Calculated properties

Q: What does r2SCAN give for CrNi2Si3 [Pmc21]?
A: The volume-specific absorption cross-section σ_abs/V of a small sphere in H₂O (400–700 nm) is 10 μm²/μm³ and the volume-specific absorption cross-section σ_abs/V of a small sphere in H₂O (700–1350 nm) is 4.2 μm²/μm³.

Task: estimate the r2SCAN result for Zr2RuB6 [Pbam].
Answer: volume-specific absorption cross-section σ_abs/V of a small sphere in H₂O (400–700 nm) 13 μm²/μm³ and volume-specific absorption cross-section σ_abs/V of a small sphere in H₂O (700–1350 nm) 5.8 μm²/μm³

Task: estimate the r2SCAN result for Mn2FeSi [I4/mmm].
Answer: volume-specific absorption cross-section σ_abs/V of a small sphere in H₂O (400–700 nm) 12 μm²/μm³ and volume-specific absorption cross-section σ_abs/V of a small sphere in H₂O (700–1350 nm) 5.2 μm²/μm³

Task: estimate the r2SCAN result for Ca₂Pt₄GeSb₃ [P4̄m2, tetragonal].
Answer: volume-specific absorption cross-section σ_abs/V of a small sphere in H₂O (400–700 nm) 25 μm²/μm³ and volume-specific absorption cross-section σ_abs/V of a small sphere in H₂O (700–1350 nm) 6.7 μm²/μm³

Task: estimate the r2SCAN result for Eu₂O₂Te [I4/mmm, tetragonal].
Answer: volume-specific absorption cross-section σ_abs/V of a small sphere in H₂O (400–700 nm) 3.6 μm²/μm³ and volume-specific absorption cross-section σ_abs/V of a small sphere in H₂O (700–1350 nm) 25 μm²/μm³

Task: estimate the r2SCAN result for the Sc-Ru-Ga compound Sc₂RuGa₃ [P6₃/mmc, hexagonal].
Answer: volume-specific absorption cross-section σ_abs/V of a small sphere in H₂O (400–700 nm) 13 μm²/μm³ and volume-specific absorption cross-section σ_abs/V of a small sphere in H₂O (700–1350 nm) 4.0 μm²/μm³

Task: estimate the r2SCAN result for strontium copper silicide (SrCu₂Si₂) [I4/mmm, tetragonal].
Answer: volume-specific absorption cross-section σ_abs/V of a small sphere in H₂O (400–700 nm) 20 μm²/μm³ and volume-specific absorption cross-section σ_abs/V of a small sphere in H₂O (700–1350 nm) 10 μm²/μm³

Q: What does r²SCAN+rVV10 give for copper telluride (CuTe₂) [P3̄m1, trigonal]?
A: The volume-specific absorption cross-section σ_abs/V of a small sphere in H₂O (400–700 nm) is 17 μm²/μm³ and the volume-specific absorption cross-section σ_abs/V of a small sphere in H₂O (700–1350 nm) is 1.7 μm²/μm³.

Task: estimate the r2SCAN result for NiAs-type CoS.
Answer: volume-specific absorption cross-section σ_abs/V of a small sphere in H₂O (400–700 nm) 21 μm²/μm³ and volume-specific absorption cross-section σ_abs/V of a small sphere in H₂O (700–1350 nm) 7.3 μm²/μm³

Q: What does r2SCAN give for Ba2PdPt2 [Immm]?
A: The volume-specific absorption cross-section σ_abs/V of a small sphere in H₂O (400–700 nm) is 14 μm²/μm³ and the volume-specific absorption cross-section σ_abs/V of a small sphere in H₂O (700–1350 nm) is 5.6 μm²/μm³.

Task: estimate the r2SCAN result for the Ti-Fe-Al compound TiFeAl [Cmcm, orthorhombic].
Answer: volume-specific absorption cross-section σ_abs/V of a small sphere in H₂O (400–700 nm) 13 μm²/μm³ and volume-specific absorption cross-section σ_abs/V of a small sphere in H₂O (700–1350 nm) 5.3 μm²/μm³

Q: What does r2SCAN give for the Zr-Ni-Pd-Al compound ZrNiPdAl [P6₃mc, hexagonal]?
A: The volume-specific absorption cross-section σ_abs/V of a small sphere in H₂O (400–700 nm) is 12 μm²/μm³ and the volume-specific absorption cross-section σ_abs/V of a small sphere in H₂O (700–1350 nm) is 8.2 μm²/μm³.